Computed values

| crystal | system | method | density of states N(E) averaged over approximately E_F ± 0.2 eV [states/eV per atom] |
|---|---|---|---|
| BaAu4As2 | slab model of the (100) surface, about 12 Å thick (on the ordered crystal's own axes) | r2SCAN | 0.301 |